{"formula": "C2H2N4O12", "sg": "#14", "case": "(010) in-plane biaxial strain of +1.2%", "xc": "r2SCAN+D3(BJ)", "remark": "doubtful", "m_h* (harmonic average over directions) [m_e]": 4.492}
{"formula": "NaCu2VS4", "sg": "#111", "case": "+2.4% [110] uniaxial strain", "xc": "r2SCAN", "remark": "doubtful", "m_h* (harmonic average over directions) [m_e]": 0.844}
{"formula": "LiVRhTl", "sg": "#216", "case": "lattice fixed to that of LiTaRhTl", "xc": "EV93", "m_h* (harmonic average over directions) [m_e]": 0.361}
{"formula": "AuPF6", "sg": "#216", "xc": "PBEsol", "remark": "doubtful", "m_h* (harmonic average over directions) [m_e]": 3.342}
{"formula": "Cu2CaSiSSe3", "sg": "#8", "xc": "LDA", "m_h* (harmonic average over directions) [m_e]": 0.638}
{"formula": "Na2InBiI6", "sg": "#146", "case": "(0001) in-plane biaxial strain of +1%", "xc": "mBEEF", "m_h* (harmonic average over directions) [m_e]": 0.477}
{"formula": "YOI", "sg": "R-3m", "case": "-2.4% biaxial strain in the (0001) plane", "xc": "r2SCAN+D3(BJ)", "m_h* (harmonic average over directions) [m_e]": 0.617, "E(ε) − E(0) [meV per atom]": 13.82, "average in-plane stress (σ_xx + σ_yy)/2 (tensile > 0) [GPa]": -4.029}
{"formula": "ordered Ga0.2Al0.8As0.2Sb0.8", "sg": "#44", "case": "P = 1 GPa", "xc": "revTPSS", "m_h* (harmonic average over directions) [m_e]": 0.177}
{"formula": "KSnAs", "sg": "#186", "xc": "LDA", "m_h* (harmonic average over directions) [m_e]": 0.264}
{"formula": "SO2 (sulphur dioxide)", "sg": "#41", "case": "-2% [010] uniaxial strain", "xc": "rev-vdW-DF2", "m_h* (harmonic average over directions) [m_e]": 1.907, "E(ε) − E(0) [meV per atom]": 0.557, "axial stress under uniaxial loading (tensile positive) [GPa]": -0.329}
{"formula": "SrHSeBr", "sg": "#186", "xc": "PBEsol", "m_h* (harmonic average over directions) [m_e]": 1.234, "shear modulus (VRH average) [GPa]": 3.45, "E_Hill [GPa]": 9.77, "c11 [GPa]": 26.18, "c12 [GPa]": 25.43}
{"formula": "C4H8N2O2Se", "sg": "P-1", "xc": "LDA", "m_h* (harmonic average over directions) [m_e]": 3.607}
{"formula": "ordered Cd0.6Zn0.4Se0.6Te0.4", "sg": "#8", "case": "-2.25% [100] uniaxial strain", "xc": "PBEsol", "m_h* (harmonic average over directions) [m_e]": 0.400, "E(ε) − E(0) [meV per atom]": 2.747, "axial stress under uniaxial loading (tensile positive) [GPa]": -1.355}
{"formula": "Ga4Al3As7", "sg": "#146", "case": "P = 2 GPa", "xc": "PBEsol", "m_h* (harmonic average over directions) [m_e]": 0.162}
{"formula": "MgZn3Hg2Te6", "sg": "C2", "case": "+1.6% biaxial strain in the (001) plane", "xc": "r2SCAN", "m_h* (harmonic average over directions) [m_e]": 0.196, "E(ε) − E(0) [meV per atom]": 2.502, "average in-plane stress (σ_xx + σ_yy)/2 (tensile > 0) [GPa]": 0.789}
{"formula": "SiGeC2", "sg": "P3m1", "case": "at 8 GPa", "xc": "GFN1-xTB (tight binding)", "m_h* (harmonic average over directions) [m_e]": 0.814}
{"formula": "BiGa2FeO6", "sg": "#146", "xc": "r2SCAN", "remark": "not the ground state", "m_h* (harmonic average over directions) [m_e]": 1.976, "shear modulus (VRH average) [GPa]": 70.52, "E_Hill [GPa]": 186.2, "c11 [GPa]": 308.6, "c12 [GPa]": 155.8, "c13 [GPa]": 100.3}
{"formula": "ordered RhSbSe0.25S0.75", "sg": "#146", "case": "ε_biax = +3% in the (0001) plane, all other strains zero", "xc": "PBEsol", "m_h* (harmonic average over directions) [m_e]": 0.390, "E(ε) − E(0) [meV per atom]": 30.55, "average in-plane stress (σ_xx + σ_yy)/2 (tensile > 0) [GPa]": 8.369}
{"formula": "LiLu2NbO6", "sg": "P21/c", "case": "+0.8% biaxial strain in the (010) plane", "xc": "HSE06", "remark": "doubtful", "m_h* (harmonic average over directions) [m_e]": 2.246}
{"formula": "ordered Ga0.625Al0.375P0.75As0.25", "sg": "#8", "xc": "PBEsol", "m_h* (harmonic average over directions) [m_e]": 0.232}
{"formula": "KBa2O6I", "sg": "#225", "xc": "r2SCAN", "remark": "doubtful", "m_h* (harmonic average over directions) [m_e]": 2.284}
{"formula": "GeBi2Te4", "sg": "R-3m", "case": "-1% biaxial strain in the (10-10) plane", "xc": "r2SCAN+rVV10", "m_h* (harmonic average over directions) [m_e]": 0.124, "E(ε) − E(0) [meV per atom]": 1.330, "average in-plane stress (σ_xx + σ_yy)/2 (tensile > 0) [GPa]": -0.658}
{"formula": "ordered Rb0.5K0.5Cu2Cl2I", "sg": "#6", "xc": "HSE06", "remark": "doubtful", "m_h* (harmonic average over directions) [m_e]": 2.528}
{"formula": "Cu4I3Cl", "sg": "P-43m", "xc": "GLLB-SC", "m_h* (harmonic average over directions) [m_e]": 0.481}